Computed values

Y,F-codoped polar orthorhombic ZrO$_2$ (Pca2₁) with Y on 6.25% of cation sites and F on 3.12% of anion sites, stress-free, one quasi-random Zr30Y2O62F2 cell, uniform polarization reversal through the tetragonal structure / HSE06 on r2SCAN+rVV10 geometries / calculated electronic band gap (at the transition state): 5.80 eV
vacancy-compensated Fe-doped Pca2₁ Hf$_{0.5}$Zr$_{0.5}$O$_2$, Fe on 6.25% of cation sites and vacancies on 1.56% of O sites, stress-free, one quasi-random Hf15Zr15Fe2O63 cell, uniform polarization reversal with the polar and spacer layers swapping roles / HSE06 on r2SCAN+rVV10 geometries (remark: another path to the same state is lower) / calculated electronic band gap (at the transition state): 4.00 eV
wurtzite GaN with Sr on 8.33% of the cation sites and Ge on 8.33% of the cation sites, stress-free, one quasi-random Ga40Sr4Ge4N48 cell / HSE06 (remark: this method missed its lab check) / calculated electronic band gap (counting any defect levels): 2.37 eV
layered hexagonal (held flat) Al0.75Sc0.25N with Ga on 16.7% of the cation sites, clamped to the wurtzite phase's (0001) plane at +2% biaxial strain, one quasi-random Al28Sc12Ga8N48 cell / HSE06 on r2SCAN+rVV10 geometries (remark: this method missed its lab check) / calculated electronic band gap (counting any defect levels): 3.02 eV
(21$\bar{3}$0)-oriented 180° domain wall in AlN with the wurtzite structure, an IDB* with a kink every 2½ cells, whose step moves those kinks, at -1% biaxial strain across the polar axis / r2SCAN+rVV10 (remark: not checked against measurements; small changes of the gap are unreliable) / calculated electronic band gap (of a single domain, on the supercell's k-mesh): 5.11 eV / calculated electronic band gap (with the walls, on the supercell's k-mesh): 4.98 eV / valence band edge relative to the single-domain value: 0.11 eV / ΔE$_{CBM}$ (vs. single domain): -0.02 eV
TiO$_2$ in its rutile form, (111) film strained 25% of the way to the lattice of SnO2, space group C2 / PBEsol (remark: not checked against measurements; its symmetry isn't settled) / calculated electronic band gap: 1.90 eV
polar orthorhombic (Pca21) Hf$_{0.5}$Zr$_{0.5}$O$_2$ with Ce on 9.38% of the cation sites, stress-free, one quasi-random Zr15Hf14Ce3O64 cell / HSE06 (remark: not checked against measurements) / calculated electronic band gap (counting any defect levels): 4.07 eV
zinc blende ZnO with Be on 4.17% of the cation sites, stress-free, one quasi-random Zn46Be2O48 cell / HSE06 on r2SCAN+rVV10 geometries (remark: this method missed its lab check) / calculated electronic band gap (counting any defect levels): 2.57 eV
polar orthorhombic (Pca21) ZrO2 with Lu on 6.25% of the cation sites and compensating vacancies on 1.56% of the O sites, (001) film at 0% biaxial strain, one quasi-random Zr30Lu2O63 cell / HSE06 on r2SCAN+rVV10 geometries (remark: not checked against measurements) / calculated electronic band gap (counting any defect levels): 4.85 eV
wurtzite ZnO with Be on 25% of the cation sites, (0001) film at -2% biaxial strain, one quasi-random Zn36Be12O48 cell / HSE06 on r2SCAN+rVV10 geometries (remark: this method missed its lab check) / calculated electronic band gap (counting any defect levels): 3.42 eV
Ga-doped rutile TiO$_2$ with 2 Ga replacing Ti and 1 O vacancy per 8 formula units, lowest arrangement found, (110) film at -2% biaxial strain, space group Cm / DD-PBE0 on r2SCAN+rVV10 geometries (remark: not checked against measurements; for one orientation of the dopants) / calculated electronic band gap: 3.67 eV
polar orthorhombic (Pca21) ZrO2 with Si on 6.25% of the cation sites, (001) film at -2% biaxial strain, one quasi-random Zr30Si2O64 cell / HSE06 on r2SCAN+rVV10 geometries (remark: not checked against measurements) / calculated electronic band gap (counting any defect levels): 5.32 eV
h-BN-like AlN with 16.7% In substitution on the cation sublattice, layers constrained to be planar, clamped to the wurtzite phase's (0001) plane at +3% biaxial strain, one quasi-random Al40In8N48 cell / PBEsol (remark: the same calculation in HSE06 missed its lab check) / calculated electronic band gap (counting any defect levels): 2.23 eV
(Li, Nb)-codoped w-GaN with Li on 8.33% and Nb on 8.33% of cation sites, stress-free, one quasi-random Ga40Li4Nb4N48 cell / r2SCAN+rVV10 (remark: the same calculation in HSE06 missed its lab check) / calculated electronic band gap (counting any defect levels): 1.04 eV
antipolar Pbca phase of ZrO$_2$ with Gd substituted on 6.25% of the cation sites and 1.56% of the O sites vacant for charge compensation, clamped to the polar phase's (111) plane at 0% biaxial strain, in its own lowest orientation, one quasi-random Zr30Gd2O63 cell / LDA (remark: not checked against measurements; 4f levels left out) / calculated electronic band gap (counting any defect levels): 3.41 eV
wurtzite ZnO with uncompensated vacancies on 2.08% of the O sites, stress-free, Zn48O47 cell, lowest unconstrained path found for polarization reversal in 48 formula units / HSE06 on r2SCAN+rVV10 geometries / calculated electronic band gap (at the transition state): 2.56 eV
polar α-In$_2$Se$_3$-type monolayer Al$_2$Se$_3$ covered with a monolayer of MoS$_2$, 2×2 on √3×√3 cells, rotated by 30°, the polar layer strained to fit, the polar layer's dipole towards MoS2, which lies on its fourfold side / HSE06 on r2SCAN+rVV10 geometries (remark: not checked against measurements) / calculated electronic band gap: 0.73 eV
antipolar orthorhombic (Pbca) HfO2 with Si on 6.25% of the cation sites, clamped to the polar phase's (001) plane at 0% biaxial strain, in its own lowest orientation, one quasi-random Hf30Si2O64 cell / r2SCAN+rVV10 (remark: not checked against measurements) / calculated electronic band gap (counting any defect levels): 4.34 eV
bilayer H-MoTe$_2$ at 0° twist with the stacking sequence AbA BcB, under a vertical pressure of 4 GPa, sites lettered from the bottom, anions in capitals / LDA (remark: not checked against measurements) / calculated electronic band gap: 0.51 eV
Hf$_{0.5}$Zr$_{0.5}$O$_2$ (polar orthorhombic, No. 29) doped with In and Ta on 12.5% and 12.5% of the cation sites respectively, stress-free, one quasi-random Hf12Zr12In4Ta4O64 cell, uniform polarization reversal through the tetragonal structure / HSE06 on r2SCAN+rVV10 geometries / calculated electronic band gap (at the transition state): 5.39 eV
zincblende Al$_{0.75}$Sc$_{0.25}$N with 8.33% Y cation substitution, stress-free, one quasi-random Al32Sc12Y4N48 cell / r2SCAN+rVV10 (remark: the same calculation in HSE06 missed its lab check) / calculated electronic band gap (counting any defect levels): 3.05 eV
wurtzite AlN doped with 25% Sc on the cation sites, (0001) film at 0% biaxial strain, one quasi-random Al36Sc12N48 cell, uniform polarization reversal through the layered hexagonal structure / HSE06 on r2SCAN+rVV10 geometries / calculated electronic band gap (at the transition state): 2.80 eV
monoclinic P21/c HfO$_2$ with 6.25% cation-site Y doping and 1.56% of O sites vacant for charge compensation, clamped to the polar phase's (001) plane at -2% biaxial strain, in its own lowest orientation, one quasi-random Hf30Y2O63 cell / r2SCAN+rVV10 (remark: not checked against measurements) / calculated electronic band gap (counting any defect levels): 4.01 eV
wurtzite ZnO, (0001) film at +1% biaxial strain / HSE06 on r2SCAN+rVV10 geometries (remark: this method missed its lab check) / calculated electronic band gap: 2.57 eV
α-PbO$_2$-type TiO$_2$ co-doped with 1 P on Ti sites and 1 N on O sites in 8 formula units, lowest arrangement found, stress-free, space group P1 / HSE06 on r2SCAN+rVV10 geometries (remark: not checked against measurements; the α-PbO2-type cell's phonons weren't tested) / calculated electronic band gap: 3.45 eV
anatase-structured TiO$_2$, (100) film at -2% biaxial strain, space group Imma / HSE06 on r2SCAN+rVV10 geometries (remark: not checked against measurements) / calculated electronic band gap: 3.67 eV
12.5 cat.% Ce-doped tetragonal HfO$_2$ (P42/nmc), dopants filling adjacent cation planes in turn normal to the polar-phase c axis, stress-free, Hf28Ce4O64 cell / HSE06 (remark: not checked against measurements; the tetragonal cell is distorted, and is tetragonal only on average) / calculated electronic band gap (counting any defect levels): 3.92 eV
Zr-substituted polar orthorhombic HfO$_2$ (25% of cation sites) with plane-by-plane dopant filling of adjacent cation planes normal to the Pca2_1 c axis, stress-free, Hf24Zr8O64 cell, uniform polarization reversal with the polar and spacer layers swapping roles / HSE06 on r2SCAN+rVV10 geometries (remark: another path to the same state is lower) / calculated electronic band gap (at the transition state): 6.41 eV
(Mg, Mo)-codoped w-AlN with Mg on 12.5% and Mo on 4.17% of cation sites, stress-free, one quasi-random Al40Mg6Mo2N48 cell / HSE06 on r2SCAN+rVV10 geometries (remark: this method missed its lab check) / calculated electronic band gap (counting any defect levels): 1.87 eV
3.12 cat.% Al + 3.12 cat.% Gd co-doped tetragonal ZrO$_2$ (P42/nmc) with compensating O vacancies on 1.56% of O sites, stress-free, one quasi-random Zr30AlGdO63 cell / HSE06 on r2SCAN+rVV10 geometries (remark: not checked against measurements; 4f levels left out) / calculated electronic band gap (counting any defect levels): 5.55 eV
wurtzite Al$_{0.67}$Sc$_{0.33}$N doped with 12.5% Lu on the cation sites, stress-free, one quasi-random Al26Sc16Lu6N48 cell / HSE06 (remark: this method missed its lab check) / calculated electronic band gap (counting any defect levels): 4.30 eV
monoclinic P21/c HfO$_2$ with 9.38% cation-site Sr doping and 4.69% of O sites vacant for charge compensation, stress-free, one quasi-random Hf29Sr3O61 cell / HSE06 (remark: not checked against measurements) / calculated electronic band gap (counting any defect levels): 5.29 eV